DFT results

Within r2SCAN, Fe6NiIr (space group No. 123) is found to have an interband ε2 (0.5 eV) of 77, an interband ε2 (0.75 eV) of 80, an interband ε2 (1 eV) of 42, an interband ε2 (1.25 eV) of 33, an interband ε2 (1.5 eV) of 31 and an interband ε2 (2 eV) of 22.